With r2SCAN ΔSCF on r2SCAN+rVV10 geometries, we obtain for a surface Ga atom (bonded to 4 O, and to Cl of the adsorbate; 2.1 Å below the adsorbate-free surface's top heavy atom) beside intact adsorbed TiCl4 on InGaZnO$_4$ (amorphous, bare surface) (θ = 0.86 nm⁻²) (remark: its lab check passed, but had no case like this; one small patch, and a learned potential made the glass; its calibration, in a metal, may not carry over) a Ga 2p3/2 core-electron binding energy (CEBE) from the adsorbate-free substrate's vacuum level on a scale anchored to one measured line of 1123.59 eV.